Simulation summary

crystal, theory, d_min(adatom–Al) at the lowest-energy adsorption site [angstrom], "perpendicular height over the clean surface's highest atom, in the most favorable site [angstrom]", magnitude of the adatom's Hirshfeld magnetic moment (spin only) at the lowest-energy site [μ_B]
C adatom on Al(100), r²SCAN+rVV10, 2.04, 0.05, 0.00